Calculated properties

1. wurtzite AlN in P63mc, B on Al's site next to S on N's site, in its lowest form at each charge: HSE06 (remark: not checked against measurements) Ω_rel for q = +1 with EF at the valence-band maximum 1.9 Å³, V_rel (q = +1, EF = CBM) 8.9 Å³, dE_f/dε_∥ ((001) biaxial strain, tension positive, charge state +1, EF = E_VBM) 49 meV/%, minimum ∂E_form/∂ε over orientations, uniaxial tension along [100] with lateral relaxation, charge state +1, Fermi level at Ev -2 meV/%, strain coefficient of the formation energy (tension positive) for uniaxial loading along [100] with free lateral relaxation, most positive over orientations, charge +1, Fermi level at EV 57 meV/%
2. cubic gallium arsenide, Mg-As pair (Mg_{Ga}–As_{Ga}), charge-state-specific ground-state geometry: r2SCAN Ω_rel for q = -1 with EF at the valence-band maximum 18.0 Å³, V_rel (q = -1, EF = CBM) 0.3 Å³, min. slope of formation energy vs. (001) biaxial tensile strain across orientational variants of the defect, q = -1, EF = VBM -96 meV/%, (dE_f/dε_∥)_max over orientations, (001) biaxial strain, tension positive, q = -1, EF = E_VBM -88 meV/%, minimum ∂E_form/∂ε over orientations, uniaxial tension along [110] with lateral relaxation, charge state -1, Fermi level at Ev -65 meV/%, strain coefficient of the formation energy (tension positive) for uniaxial loading along [110] with free lateral relaxation, most positive over orientations, charge -1, Fermi level at EV -21 meV/%
3. α-quartz SiO2 in P3221, As on Si's site next to Ga on Si's site, in its lowest form at each charge: DD-r²SCAN (remark: the pair may not be bound; not checked against measurements) Ω_rel for q = -2 with EF at the valence-band maximum 25.9 Å³, V_rel (q = -2, EF = CBM) -15.4 Å³, dE_f/dε_∥ ((001) biaxial strain, tension positive, charge state -2, EF = E_VBM) -69 meV/%, minimum ∂E_form/∂ε over orientations, uniaxial tension along [100] with lateral relaxation, charge state -2, Fermi level at Ev -51 meV/%, strain coefficient of the formation energy (tension positive) for uniaxial loading along [100] with free lateral relaxation, most positive over orientations, charge -2, Fermi level at EV -4 meV/%
4. monoclinic ZrO2 in P21/c, Ta on Zr's site next to interstitial H, in its lowest form at each charge: HSE06 (remark: not checked against measurements) V_rel (q = 0) -3.0 Å³, slope of the defect formation energy versus biaxial strain in the (001) plane (tensile positive) for charge state 0 -12 meV/%, formation energy change per unit tensile strain under [100] uniaxial stress, defect charge 0 5 meV/%
5. 4H-silicon carbide in P6₃mc, #186, vacancy-As pair (v_{Si}–As_{Si}), charge-state-specific ground-state geometry: HSE06 (remark: not checked against measurements) Ω_rel for q = -2 with EF at the valence-band maximum 5.9 Å³, V_rel (q = -2, EF = CBM) 5.1 Å³, dE_f/dε_∥ ((001) biaxial strain, tension positive, charge state -2, EF = E_VBM) -79 meV/%, minimum ∂E_form/∂ε over orientations, uniaxial tension along [100] with lateral relaxation, charge state -2, Fermi level at Ev -60 meV/%, strain coefficient of the formation energy (tension positive) for uniaxial loading along [100] with free lateral relaxation, most positive over orientations, charge -2, Fermi level at EV -13 meV/%
6. alpha-gallium nitride, F-Cd pair (Fᵢ–Cd_{Ga}), charge-state-specific ground-state geometry: r2SCAN (remark: the pair may not be bound; not checked against measurements) Ω_rel for q = -2 with EF at the valence-band maximum 17.0 Å³, V_rel (q = -2, EF = CBM) 5.6 Å³, dE_f/dε_∥ ((001) biaxial strain, tension positive, charge state -2, EF = E_VBM) -279 meV/%, minimum ∂E_form/∂ε over orientations, uniaxial tension along [100] with lateral relaxation, charge state -2, Fermi level at Ev -103 meV/%, strain coefficient of the formation energy (tension positive) for uniaxial loading along [100] with free lateral relaxation, most positive over orientations, charge -2, Fermi level at EV -90 meV/%
7. silicon-I, Ga-Au pair (Ga_{Si}–Au_{Si}), charge-state-specific ground-state geometry: r2SCAN (remark: the spin is unsure) V_rel (q = 0) 6.4 Å³, slope of the defect formation energy versus biaxial strain in the (001) plane (tensile positive) for charge state 0 -49 meV/%, minimum ∂E_form/∂ε over orientations, uniaxial tension along [110] with lateral relaxation, charge state 0 -56 meV/%, dE_f/dε for uniaxial stress ∥ [110] (ε > 0 in tension, q = 0, max. over orientations) 10 meV/%
8. monoclinic hafnium oxide, N-Nb pair (Nᵢ–Nb_{Hf}), charge-state-specific ground-state geometry: HSE06 (remark: not checked against measurements) Ω_rel for q = +2 with EF at the valence-band maximum 0.3 Å³, V_rel (q = +2, EF = CBM) 0.4 Å³, dE_f/dε_∥ ((001) biaxial strain, tension positive, charge state +2, EF = E_VBM) -17 meV/%, dE^f/dε under [100] uniaxial tension, charge state +2, EF = EV 61 meV/%
9. wurtzite ZnO in P63mc, Rh on Zn's site, in its lowest form at each charge: r2SCAN (remark: not checked against measurements) Ω_rel for q = +2 with EF at the valence-band maximum 10.7 Å³, V_rel (q = +2, EF = CBM) 14.0 Å³, dE_f/dε_∥ ((001) biaxial strain, tension positive, charge state +2, EF = E_VBM) -181 meV/%, minimum ∂E_form/∂ε over orientations, uniaxial tension along [100] with lateral relaxation, charge state +2, Fermi level at Ev -84 meV/%, strain coefficient of the formation energy (tension positive) for uniaxial loading along [100] with free lateral relaxation, most positive over orientations, charge +2, Fermi level at EV -29 meV/%
10. rock-salt magnesium oxide, F-Al pair (F_{O}–Al_{Mg}), charge-state-specific ground-state geometry: DD-r²SCAN (remark: the pair may not be bound; not checked against measurements) Ω_rel for q = +2 with EF at the valence-band maximum 0.7 Å³, V_rel (q = +2, EF = CBM) 21.4 Å³, min. slope of formation energy vs. (001) biaxial tensile strain across orientational variants of the defect, q = +2, EF = VBM -22 meV/%, (dE_f/dε_∥)_max over orientations, (001) biaxial strain, tension positive, q = +2, EF = E_VBM 11 meV/%, minimum ∂E_form/∂ε over orientations, uniaxial tension along [110] with lateral relaxation, charge state +2, Fermi level at Ev -10 meV/%, strain coefficient of the formation energy (tension positive) for uniaxial loading along [110] with free lateral relaxation, most positive over orientations, charge +2, Fermi level at EV 5 meV/%
11. diamond (carbon), Be–vacancy pair (v_{C}–Be_{C}), charge-state-specific ground-state geometry: r2SCAN Ω_rel for q = -2 with EF at the valence-band maximum 1.8 Å³, V_rel (q = -2, EF = CBM) 0.1 Å³, dE_f/dε_∥ ((001) biaxial strain, tension positive, charge state -2, EF = E_VBM) -90 meV/%, minimum ∂E_form/∂ε over orientations, uniaxial tension along [110] with lateral relaxation, charge state -2, Fermi level at Ev -137 meV/%, strain coefficient of the formation energy (tension positive) for uniaxial loading along [110] with free lateral relaxation, most positive over orientations, charge -2, Fermi level at EV 48 meV/%
12. CuAu-I ordered In₀.₅Ga₀.₅As in P4̄m2, #115, H-S pair (Hᵢ–S_{As}), ordered alloy, lowest-energy configuration for each charge state: DD-r²SCAN (remark: the pair may not be bound; not checked against measurements) Ω_rel for q = +2 with EF at the valence-band maximum 14.6 Å³, V_rel (q = +2, EF = CBM) 46.5 Å³, dE_f/dε_∥ ((001) biaxial strain, tension positive, charge state +2, EF = E_VBM) -146 meV/%, min. dE_f/dε over orientations (uniaxial stress ∥ [100], tetragonal cell, tensile ε > 0, q = +2, EF = E_VBM) -97 meV/%, max. dE_f/dε over orientations (uniaxial stress ∥ [100], tetragonal cell, tensile ε > 0, q = +2, EF = E_VBM) -47 meV/%
13. pentatitanium trisilicide in P6₃/mcm, #193, Ar trapped at a vacancy of Si, nearest neighbors of Ar: 8 Ti: r2SCAN (remark: rough, from a coarse k-mesh) trace of the relaxation volume tensor 7.3 Å³
14. ordered Hf₀.₅Zr₀.₅O₂ in Pc, #7, O-Ta pair (Oᵢ–Ta_{Hf}), ordered alloy, lowest-energy configuration for each charge state: r2SCAN (remark: not checked against measurements) Ω_rel for q = -2 with EF at the valence-band maximum 6.2 Å³, V_rel (q = -2, EF = CBM) 2.0 Å³
15. wurtzite beryllium oxide, F-F pair (F_{O}–F_{O}), charge-state-specific ground-state geometry: r2SCAN (remark: not checked against measurements) V_rel (q = 0) 8.7 Å³, slope of the defect formation energy versus biaxial strain in the (001) plane (tensile positive) for charge state 0 -308 meV/%, minimum ∂E_form/∂ε over orientations, uniaxial tension along [100] with lateral relaxation, charge state 0 -156 meV/%, dE_f/dε for uniaxial stress ∥ [100] (ε > 0 in tension, q = 0, max. over orientations) -91 meV/%
16. β-Ga2O3 in C2/m, Sn on Ga's site next to Zn on Ga's site, in its lowest form at each charge: HSE06 (remark: the pair may not be bound; not checked against measurements) Ω_rel for q = +2 with EF at the valence-band maximum 12.1 Å³, V_rel (q = +2, EF = CBM) 26.9 Å³
17. germanium-I, substitutional Os impurity (Os_{Ge}), charge-state-specific ground-state geometry: HSEsol V_rel (q = 0) -3.4 Å³, slope of the defect formation energy versus biaxial strain in the (001) plane (tensile positive) for charge state 0 21 meV/%, formation energy change per unit tensile strain under [110] uniaxial stress, defect charge 0 10 meV/%
18. hafnium silicate in I4₁/amd, #141, Sb interstitial defect (Sbᵢ), most stable configuration on the diffusion path: HSE06 (remark: a rival form or path lies close; not checked against measurements) Ω_rel for q = -1 with EF at the valence-band maximum 23.5 Å³, V_rel (q = -1, EF = CBM) 19.5 Å³
19. rhombohedral lanthanum aluminate in R3̄c, #167, Al-site Sc (Sc_{Al}), charge-state-specific ground-state geometry: HSEsol (remark: rough, as the host's stress is far from linear; not checked against measurements) V_rel (q = 0) 12.2 Å³, slope of the defect formation energy versus biaxial strain in the (001) plane (tensile positive) for charge state 0 -270 meV/%, formation energy change per unit tensile strain under [100] uniaxial stress, defect charge 0 -50 meV/%
20. bixbyite yttrium oxide, Ge-Al pair (Ge_{Y}–Al_{Y}), charge-state-specific ground-state geometry: DD-r²SCAN (remark: not checked against measurements) Ω_rel for q = -1 with EF at the valence-band maximum -7.7 Å³, V_rel (q = -1, EF = CBM) -12.4 Å³, min. slope of formation energy vs. (001) biaxial tensile strain across orientational variants of the defect, q = -1, EF = VBM 43 meV/%, (dE_f/dε_∥)_max over orientations, (001) biaxial strain, tension positive, q = -1, EF = E_VBM 102 meV/%, minimum ∂E_form/∂ε over orientations, uniaxial tension along [110] with lateral relaxation, charge state -1, Fermi level at Ev 1 meV/%, strain coefficient of the formation energy (tension positive) for uniaxial loading along [110] with free lateral relaxation, most positive over orientations, charge -1, Fermi level at EV 64 meV/%
21. tungsten carbide in P6̄m2, #187, N trapped at a vacancy of W, N coordinated by 5 W and 1 C, host C displaced from the lattice sites: r2SCAN (remark: rough, from a coarse k-mesh) trace of the relaxation volume tensor -1.2 Å³
22. TiC in Fm-3m, interstitial F, most stable site, F takes a site of C and pushes that atom out, F next to 6 Ti and 1 C, host C displaced off the lattice sites: r2SCAN (remark: rough, from a coarse k-mesh) trace of the relaxation volume tensor 9.1 Å³
23. α-Al2O3 in R-3c, C on O's site next to N on O's site, in its lowest form at each charge: DD-r²SCAN (remark: not checked against measurements) V_rel (q = 0) 6.5 Å³
24. α-quartz GeO2 in P3121, interstitial Zn, in the lowest form on its migration path: r2SCAN (remark: a rival form or path lies close; not checked against measurements) Ω_rel for q = +2 with EF at the valence-band maximum 7.6 Å³, V_rel (q = +2, EF = CBM) 20.9 Å³